Compound & Case & Theory & Remark & Result \\
\hline
cyclo[CH$_{2}$CH$_{2}$CH$_{2}$CH$_{2}$CH$_{2}$] ring adsorbed on Si-terminated PtSi(011) (b < a < c setting) & - & rev-vdW-DF2 & - & longest C-C bond length within the adsorbate 1.56 Å \\
CH3CH(CH3)CH(CH3)CH3 adsorbed on Ru(10-15) & - & rev-vdW-DF2 & - & longest C-C bond length within the adsorbate 1.55 Å \\
ScCpCl adsorbed on Sc/Si-terminated ScSi(010) (axes c < a < b) & - & rev-vdW-DF2 & the program warned about an electronic state & longest C-C bond length within the adsorbate 1.45 Å; Sc-Cl bond length within the adsorbate 2.48 Å \\
cyclo[CH$_{2}$CH$_{2}$CH$_{2}$CH$_{2}$CH$_{2}$] adsorbate on the Al-terminated (110) surface of Al$_{3}$Ti & - & rev-vdW-DF2 & - & longest C-C bond length within the adsorbate 1.55 Å \\
MoH2(cyclo[CCHCHCHCH])Cp adsorbed on Si-terminated Mo5Si3(110) & - & rev-vdW-DF2 & - & longest C-C bond length within the adsorbate 1.47 Å; longest Mo-H bond length within the adsorbate 1.86 Å \\
Co(CH$_{2}$CHCH)(CO)$_{3}$(ads) on CoSi$_{2}$(111) with Si termination & - & rev-vdW-DF2 & - & longest C-C bond length within the adsorbate 1.50 Å; longest C-O bond length within the adsorbate 1.27 Å \\
AlH(hfac) adsorbed on Al-terminated θ-CuAl2(001) & hfac: hexafluoroacetylacetonate & rev-vdW-DF2 & - & longest C-C bond length within the adsorbate 1.52 Å; longest C-F bond length within the adsorbate 1.36 Å \\
cyclo[CH(SiI)CHCHCHCH] adsorbed on Si-terminated MnP-type RhSi(011) (axes b < a < c) & - & rev-vdW-DF2 & - & longest C-C bond length within the adsorbate 1.58 Å \\
AlH(hfac) adsorbed on Ir(111) & hfac: hexafluoroacetylacetonate & rev-vdW-DF2 & a bond is so stretched that an adsorbate may be little more than its pieces; some starts fell apart, so it may be short-lived & longest C-C bond length within the adsorbate 1.54 Å; longest C-F bond length within the adsorbate 1.37 Å \\
cyclo[CH(SiCl)CHCHCHCH] adsorbed on Ni/Si-terminated NiSi(010) (axes b < a < c) & - & rev-vdW-DF2 & - & longest C-C bond length within the adsorbate 1.55 Å \\
Ir(CH2CCH2) adsorbed on Si-terminated IrSi(011) (axes b < a < c) & - & rev-vdW-DF2 & - & longest C-C bond length within the adsorbate 1.52 Å \\
BH2N(C(CH3)(NCH(CH3)2))(CH(CH3)2) adsorbed on Cu(111) & - & rev-vdW-DF2 & - & longest C-C bond length within the adsorbate 1.53 Å \\
Ta(CH$_{3}$CH(CH$_{2}$)CH$_{3}$)I4 on Al-terminated Al$_{3}$Ta(110) & - & rev-vdW-DF2 & some starts fell apart, so it may be short-lived & longest C-C bond length within the adsorbate 1.56 Å; longest Ta-I bond length within the adsorbate 3.21 Å \\
cyclo[CH(SiI)CHCHCHCH] ring on Si-terminated MoSi$_{2}$(112) (tetragonal phase) & - & rev-vdW-DF2 & - & longest C-C bond length within the adsorbate 1.57 Å \\
cyclo-CH$_{2}$CH$_{2}$CH$_{2}$CH$_{2}$CH$_{2}$ adsorbed on W(110) & - & rev-vdW-DF2 & - & longest C-C bond length within the adsorbate 1.54 Å \\
Ru(EtCp)2 adsorbed on Al-terminated RuAl(100) & - & rev-vdW-DF2 & - & longest C-C bond length within the adsorbate 1.53 Å; longest Ru-C bond length within the adsorbate 2.20 Å \\
Mo(PhEt)2 adsorbed on Mo(110) precovered with 9.1 NH per nm² & 1.75 nm² cell, PhEt: ethylbenzene & rev-vdW-DF2 & the program warned about an electronic state & longest C-C bond length within the adsorbate 1.53 Å; longest Mo-C bond length within the adsorbate 2.30 Å \\
Co(cyclo[CCHCHCHCH])(CO)2 adsorbed on Al/Co-terminated CoAl(110) & - & rev-vdW-DF2 & - & longest C-C bond length within the adsorbate 1.46 Å; C-H bond length within the adsorbate 1.19 Å; C-O bond length within the adsorbate 1.19 Å \\
Co(CH$_{2}$CHCH$_{2}$)(CO)$_{3}$/CoSi(100) with mixed Co/Si termination & - & rev-vdW-DF2 & some starts fell apart, so it may be short-lived & longest C-C bond length within the adsorbate 1.45 Å; longest C-O bond length within the adsorbate 1.27 Å \\
Ti(cyclo[CCHCHCHCH])(CH3)2Cp adsorbed on Si-terminated TiSi(210) (axes b < c < a) & - & rev-vdW-DF2 & - & longest C-C bond length within the adsorbate 1.46 Å \\
CH$_{3}$C(CH$_{2}$)CH$_{3}$(ads) on Mo$_{3}$Si(110) with Si termination & - & rev-vdW-DF2 & - & longest C-C bond length within the adsorbate 1.50 Å \\
BHOC(CH3)(CHC(CH3)(O)) adsorbed on Rh(211) & - & rev-vdW-DF2 & a bond is so stretched that an adsorbate may be little more than its pieces; some starts fell apart, so it may be short-lived & longest C-C bond length within the adsorbate 1.51 Å \\
(111)-oriented Al$_{3}$Sc with Al(CH$_{3}$CH(CH$_{2}$)CH$_{3}$)3Br adsorbed on its Al/Sc-terminated surface & - & rev-vdW-DF2 & - & longest C-C bond length within the adsorbate 1.56 Å; C-H bond length within the adsorbate 1.14 Å \\
Ti(N(CH3)2)Cp adsorbed on N/Ti-terminated TiN(100) & - & rev-vdW-DF2 & - & longest C-C bond length within the adsorbate 1.43 Å \\